Calculated properties

With r²SCAN with HSE06 band edges, we obtain for interstitial H in Be2Ge2As3P (space group C2) a (1+/1-) CTL above the VBM of 0.93 eV and a (1+/1-) CTL below the CBM of 0.40 eV.
With r²SCAN with HSE06 band edges, we obtain for the point defect N_O in Sr2MgUO6 (space group P2_1/c) (4e (0.18, 0.21, 0.46)) (remark: further charges may be stable) a (3+/2+) CTL above the VBM of 0.40 eV, a (3+/2+) CTL below the CBM of 3.64 eV, a (2+/0) CTL above the VBM of 1.35 eV, a (2+/0) CTL below the CBM of 2.69 eV, a (0/1-) CTL above the VBM of 1.92 eV and a (0/1-) CTL below the CBM of 2.11 eV.